DFT results

DFT (PBEsol) run on BeHg2Zn [P21, No. 4], uniaxial strain ∥ [001]: -1% finished: cell volume per atom = 17.7 Å^3/atom
SevenNet-l3i5 (machine-learned potential) run on LiTaO3 [Cmcm, No. 63] finished: energy difference ΔE with respect to the Pnma phase = 40.00 meV atom⁻¹